Simulation summary

Tetrakis(ethylmethylamido)hafnium adsorbed on a full inhibitor layer of aniline (bound by aniline + OH* → C6H6N* + H2O; 4.2 per nm²), less one molecule per cell, on amorphous HfO$_2$ with 6.7 OH/nm² (slab cell with a surface area of 1.19 nm²) was studied in transition-state theory on r2SCAN+rVV10 (remark: not checked against measurements; crowded by its periodic images; one patch of a glass that a learned potential made; with estimated vibrations), where its Arrhenius activation energy for molecular desorption (250 °C) equals 0.86 eV, its log10 of the desorption prefactor of the molecularly adsorbed species in s⁻¹ at 250 °C equals 20.4, its log10 of the rate coefficient for molecular desorption in s⁻¹ at 150 °C equals 10.1 and its log10 of the rate coefficient for molecular desorption in s⁻¹ at 250 °C equals 12.1.
Within r2SCAN, a Ga atom (bonded to 4 O; 3.96 Å from the defect) at interstitial H (charge -1; as H on metal; nearest metals In at 1.8 Å, In at 2.8 Å, Ga at 3.0 Å, Zn at 3.2 Å and In at 3.3 Å) in underdense amorphous InGaZnO$_4$ of density 5.24 g/cm³ (remark: such values missed their lab check; a learned potential made the glass; usually not the lowest form at this charge; includes a lasting rearrangement of the glass; the sign means little, as η is near 1) is found to have a C_Q (e²qQ/h) of ⁷¹Ga of -19.1 MHz and a η (EFG) of 0.91.
Within rev-vdW-DF2, the band of the O-H stretch of weakly hydrogen-bonded OH bonded to Si (3 modes per cell) at the reacting site before the step O-H* + Hf(OMe)4 → O-Hf(OMe)3* + MeOH on hydroxylated (101) face of α-cristobalite SiO$_2$ with 4.9 OH nm⁻² present as single silanols (A$_{cell}$ = 1.6 nm²) (remark: not checked against measurements) is found to have an I$_{IR}$ per cell (E ⊥ surface) of 50 km/mol.
An indium-site vacancy adjacent to a phosphorus-site vacancy in indium(III) phosphide (InP) (global-minimum configuration found for each charge state) was studied in r2SCAN, where its V$_{rel}$ (q = 0) equals -2.5 Å³, its rate of change of formation energy with (001) in-plane biaxial tensile strain at charge 0 equals 10 meV/%, its rate of change of the formation energy with uniaxial-stress tensile strain along [110], q = 0, lowest value over orientations equals -5 meV/% and its strain sensitivity of the defect formation energy under [110] uniaxial tensile stress, signed maximum over orientations (q = 0) equals 15 meV/%.
A silicon-site vacancy adjacent to a hydrogen interstitial in zinc-blende Si$_{0.5}$Ge$_{0.5}$ (an ordered alloy, charge -2, spin 1/2, about Cs symmetry, nucleus: Si with 4 Ge at 2.40 Å, 6.22 Å from the atom with the most spin, mean of 2 alike) was studied in r2SCAN on HSE06 geometries, where its net unpaired spin inside the atomic Voronoi polyhedron equals 0.009 electrons.
The etch step Cl2(g) → Cl (on the site's neighbour Si) + Cl (on the site's own Si), with the surface's Si-Si parted (the first reaction of Cl2 near the Si-O back bond of (*O)(*Si)(*SiCl)SiCl; O inserted in one of its back bonds) on silicon (100) surface in the 2×1 reconstruction with one chlorine atom at each end of every dimer (1.18 nm² slab model) was studied in HSE06-D3(BJ)//r2SCAN+rVV10 (remark: not checked against measurements), where its E$_{ads}$ = E(surface + reactant) − E(surface) − E(reactant) equals -0.21 eV and its product energy relative to the separated reactants equals -2.28 eV.
Within r2SCAN on r2SCAN+rVV10 geometries, a surface Al atom (bonded to 4 O, and to Si of the adsorbate; 1.6 Å below the adsorbate-free surface's top heavy atom) beside reacted SiCl2 (turned into Cl2HOSi (with OH from the slab, on Al)) on amorphous Al$_2$O$_3$ with 7.2 OH groups/nm² (areal coverage of 0.90 per square nanometer) (remark: one small patch, and a learned potential made the glass; the surface is metastable, as it has a lower form; other products may be lower) is found to have an initial-state Bader charge of Al (no core hole) of 2.40 e and a QTAIM charge of Al in the presence of the core hole, including the hole's charge of 2.25 e.
Within rev-vdW-DF2, adsorbed BH$_2$OC(CH$_3$)(CHC(CH$_3$)(O)) on Ru(10$\bar{1}$1) (remark: some starts fell apart, so it may be short-lived) is found to have a longest intra-adsorbate O-C bond length of 1.46 Å and a longest C–C bond in the adsorbed species of 1.52 Å.
Within rev-vdW-DF2, solid Y(C5HMe4)3 (C5HMe4 has SMILES Cc1c(C)c(C)[cH-]c1C) (molecular solid, R$\bar{3}$, 2 f.u. per primitive cell) (remark: this method missed its lab check on differences between like compounds; probably too high, as the crystal has no thermal expansion or disorder) is found to have a Δ$_{sub}$S at 298 K and 1 bar of 237 J/(mol K).